Simulation summary

Task: estimate the HSE06 result for tetragonal Ag5SF4 in I4/m.
Answer: D(E) averaged from about 0.2 eV below to about 0.2 eV above E_F 0.362 states/eV per atom

Q: What does HISS give for cubic Nb3Pd in Pm-3n?
A: The D(E) averaged from about 0.4 eV below to about 0.4 eV above E_F is 0.777 states/eV per atom.

Q: What does PET-MAD-S 1.6 (machine-learned potential) give for the (110) surface of Hf3TaRh2 in P4/mmm (4.6 Å film)?
A: The γ_surf is 1.87 J m-2.

Q: What does vdW-DF3-opt1 give for Au substituting for Ag in AgCu2PS4 in Pmn21 (1 in 4) (remark: doubtful: it includes the strain energy of another functional's geometry)?
A: The substitutional energy is 0.58 eV.

Q: What does HSE06 give for tetragonal Sr4CaS5 in I4/mmm?
A: The calculated direct gap E_g,dir is 3.493 eV.

Q: What does optB86b-vdW give for a (100) film of BaAuNiSn2 (about 9 Å thick (on the ordered crystal's own axes), with In for the outermost Sn)?
A: The D(E) averaged from about 0.2 eV below to about 0.2 eV above E_F is 0.625 states/eV per atom.

Q: What does HSEsol give for the (100) surface of Rb3O4F in I4/mmm (8.1 Å film) (remark: doubtful: it includes the strain energy of another functional's geometry)?
A: The γ_surf is 0.17 J m-2.

Task: estimate the r2SCAN-L result for neutral interstitial hydrogen in tetragonal La4AsTe7 in P-4m2 (24-atom supercell, referenced to the pure elements) (remark: doubtful: it includes the strain energy of another functional's geometry).
Answer: formation energy E_f 1.30 eV

Task: estimate the PBEsol result for orthorhombic Ta2CoIrGe2 in Pmc21.
Answer: V/N 14.5 Å^3/atom

Task: estimate the r2SCAN result for a neutral missing arsenic atom (site 2 of 5) in monoclinic Al6As5Sb in Pm (supercell of 24 atoms) (remark: doubtful).
Answer: net μ_spin per cell 0.111 μ_B and maximum spin magnetic moment on a single atom 0.012 μ_B

Q: What does PBEsol give for a neutral missing cobalt atom (8-fold site) in tetragonal Ta4Co5Sb5 in I-4 (supercell of 28 atoms)?
A: The calculated maximum gap around the Fermi energy is 0.781 eV and the calculated occupied-unoccupied gap is 0.000 eV.

Task: estimate the mBEEF result for a neutral missing zinc atom (next to 12 Zn) in cubic RhZn7 in Fm-3m (supercell of 32 atoms).
Answer: D(E) averaged from about 0.4 eV below to about 0.4 eV above E_F 0.347 states/eV per atom

Task: estimate the vdW-DF-cx result for the (100) facet of tetragonal Ca2PdH4 in I4/mmm (t_film = 7.0 Å) (remark: doubtful: the gap is so narrow that the bands may be crossed or inverted).
Answer: calculated direct gap E_g,dir 0.095 eV

Q: What does r2SCAN give for the (001) surface of Zr3CoSi2 in Pnma (10.3 Å film)?
A: The average nearest-neighbor distance is 2.496 Å, the film thickness (nucleus to nucleus) is 8.932 Å and the minimum nearest-neighbour distance is 2.257 Å.

Task: estimate the LDA result for PbCo2F6 in P-31m.
Answer: calculated maximum gap around the Fermi energy 0.813 eV and calculated occupied-unoccupied gap 0.000 eV

Task: estimate the PBEsol result for rhombohedral CsAcS2 in R-3m.
Answer: enthalpy of formation -1.91 eV/atom

Task: estimate the PBEsol result for a neutral ruthenium-on-aluminum antisite in tetragonal RuCuAl4 in P4/mmm (24-atom supercell, referenced to the pure elements).
Answer: formation energy E_f 1.19 eV

Task: estimate the PBEsol+DMFT result for monoclinic Ir2Cu2S3O3 in Cm.
Answer: largest long-lived d-shell local moment in the paramagnetic state 0.006 μ_B and maximum equal-time d-shell moment 0.310 μ_B

Task: estimate the r2SCAN+D3(BJ)-ATM result for the (11-20) facet of rhombohedral Ba2PtGa in R3m (t_film = 4.5 Å).
Answer: work function Φ 2.35 eV

Q: What does SCAN+rVV10 give for the (010) surface of Pb3SnS4 in P21/m (6.2 Å film)?
A: The CBM depth below vacuum is 3.85 eV.

Task: estimate the r2SCAN result for hexagonal Ti2Mn3Si in P63/mmc.
Answer: frequency of the lowest Γ-point optical mode (negative values denote imaginary frequencies) 143.8 cm⁻¹

Q: What does LDA give for monoclinic Sc3InAl2N6 in C2/m?
A: The calculated maximum gap around the Fermi energy is 1.125 eV and the calculated occupied-unoccupied gap is 1.125 eV.

Q: What does MS-B86bl give for a neutral arsenic-on-aluminum antisite (site 2 of 2) in rhombohedral InAl2BAs4 in R3m (32-atom supercell, referenced to the pure elements) (remark: doubtful: it includes the strain energy of another functional's geometry)?
A: The formation energy E_f is 2.36 eV.

Task: estimate the PBEsol result for Bi substituting for Nb in ilmenite-type LiNbO3 in R-3 (1 in 8).
Answer: calculated maximum gap around the Fermi energy 2.471 eV and calculated occupied-unoccupied gap 2.471 eV
Experimentally, undoped LiNbO3 (R3c) has a band gap of 4.0 eV (approximate value).